First-principles data

We ran DFT-LDA on Cd3ZnS3Te (P3m1) (remark: without LO-TO splitting) and found that its highest zone-center phonon frequency is 327 cm-1.

We ran DFT (r2SCAN) on Ge3 O8 Sn1 (No. 65) (remark: without LO-TO splitting) and found that its highest zone-center phonon frequency is 838 cm-1.

When As1 Cu2 S8 Sb1 (No. 5) is calculated with r2SCAN+D3(BJ) (remark: without LO-TO splitting), the highest zone-center phonon frequency is 459 cm-1.

We ran PET-MAD-S 1.6 (machine-learned potential) on Cd1 Sn1 Te4 Zn2 (No. 12) (remark: without LO-TO splitting) and found that its highest zone-center phonon frequency is 141 cm-1.

When BaSrF2 (R-3m) (-1.5% biaxial strain in the (0001) plane) is calculated with BLYP (remark: without LO-TO splitting), the highest zone-center phonon frequency is 271 cm-1.

When unstrained BiFeO3 (R3c) is measured, the highest zone-centre phonon is 598.84 cm⁻¹ (E mode, highest Raman-active mode). When rhombohedral BiFeO3 (R3c) (-0.5% uniaxial strain along [0001]) is calculated with DFT (r2SCAN) (remark: without LO-TO splitting), the highest zone-center phonon frequency is 631 cm-1.

We ran PET-OMat-S (machine-learned potential) on Fe1 Ge1 Ru1 Ti1 (No. 216) (uniaxial strain ∥ [001]: +3%, transverse dimensions constant) (remark: without LO-TO splitting) and found that its highest zone-center phonon frequency is 253 cm-1.

When Ge1 Mo2 Si7 W2 (No. 107) (pressure: 3 GPa) is calculated with DFT (r2SCAN) (remark: without LO-TO splitting), the highest zone-center phonon frequency is 445 cm-1.

We ran DFT (r2SCAN) on half-Heusler HfIrSb (No. 216) (remark: without LO-TO splitting) and found that its highest zone-center phonon frequency is 177 cm-1.

When Cd5 O1 Se4 (No. 119) is calculated with DFT-LDA (remark: without LO-TO splitting), the highest zone-center phonon frequency is 385 cm-1.

When Fe2 Nb9 Ru1 (No. 12) (under biaxial strain of +1% in the (001) plane) is calculated with DFT (r2SCAN) (remark: without LO-TO splitting), the highest zone-center phonon frequency is 265 cm-1.

When Ca1 Cs2 Mg1 Sb2 (No. 115) is calculated with PET-MAD-S 1.6 (machine-learned potential) (remark: without LO-TO splitting), the highest zone-center phonon frequency is 217 cm-1.

When Ba2 Mo1 O4 (No. 139) is calculated with hybrid DFT (HSE06) (remark: without LO-TO splitting), the highest zone-center phonon frequency is 594 cm-1.

We ran PET-OMat-S (machine-learned potential) on Co4 Fe3 Ge1 (No. 123) (pressure: 2 GPa) (remark: without LO-TO splitting) and found that its highest zone-center phonon frequency is 291 cm-1.

We ran DFT (r2SCAN) on Hf3Cu2 (I4/mmm) (at 4 GPa) (remark: without LO-TO splitting) and found that its highest zone-center phonon frequency is 191 cm-1.

We ran DFT (PBEsol) on CuNb2Sb3 (P-4m2) (remark: without LO-TO splitting) and found that its highest zone-center phonon frequency is 229 cm-1.

We ran hybrid DFT (HSE06) on NbCo4Al5 (P4/mmm) (remark: without LO-TO splitting) and found that its highest zone-center phonon frequency is 447 cm-1.

We ran DFT (r2SCAN) on Ag2 Ge1 Hg1 Te4 (No. 121) (under biaxial strain of +1.5% in the (100) plane) (remark: without LO-TO splitting) and found that its highest zone-center phonon frequency is 217 cm-1.

We ran DFT (r2SCAN) on Bi1 Br6 Cs1 Sr1 (No. 149) (under biaxial strain of +1.6% in the (11-20) plane) (remark: without LO-TO splitting) and found that its highest zone-center phonon frequency is 159 cm-1.

We ran DFT (r2SCAN) on FeSi-type RuSi (P213) (-3% biaxial strain in the (111) plane) (remark: without LO-TO splitting) and found that its highest zone-center phonon frequency is 480 cm-1.

We ran DFT (PBEsol) on Ge3Si4 (R-3m) (remark: without LO-TO splitting) and found that its highest zone-center phonon frequency is 482 cm-1.

When P2 Si2 Ta1 V1 (No. 99) (constrained to the TaVSi2As2 lattice) is calculated with DFT (PBEsol) (remark: without LO-TO splitting), the highest zone-center phonon frequency is 453 cm-1.

When B2 Ca1 O6 Si1 (No. 148) is calculated with DFT (r2SCAN) (remark: without LO-TO splitting), the highest zone-center phonon frequency is 1266 cm-1.

When InRhPdZn (F-43m) is calculated with hybrid DFT (HSE06) (remark: without LO-TO splitting), the highest zone-center phonon frequency is 187 cm-1.